Calculated properties

lone Co adatom at a step of Au(100) whose edge runs along a close-packed row by RPBE (remark: the same calculation in r2SCAN+rVV10 missed its lab check on barriers) => hop barrier on the terrace at the top of the step 0.836 eV, diffusion barrier for hopping along the lower step edge 0.521 eV, hopping barrier for interlayer transport down the step, measured from the upper-edge site 0.944 eV, Ehrlich–Schwöbel barrier via hopping (saddle-point energy at the step minus that on the terrace) 0.105 eV, energy barrier for an adatom at the upper step edge to descend by exchange with a step-edge atom 0.152 eV, ΔE_ES for the exchange mechanism, E_TS(descent) − E_TS(terrace) -0.687 eV
a single Mo adatom at an A step (with a square microfacet) of Pt(111) by DFT-PBEsol (remark: the same calculation in r2SCAN+rVV10 missed its lab check on barriers; the adatom is metastable, as it's lower once it enters or rearranges the surface; it may sink or react before it hops; functionals disagree on its spin) => hop barrier on the terrace at the top of the step 0.268 eV, diffusion barrier for hopping along the lower step edge 1.130 eV, hopping barrier for interlayer transport down the step, measured from the upper-edge site 1.164 eV, Ehrlich–Schwöbel barrier via hopping (saddle-point energy at the step minus that on the terrace) 0.659 eV, ΔE_ES for the exchange mechanism, E_TS(descent) − E_TS(terrace) -0.363 eV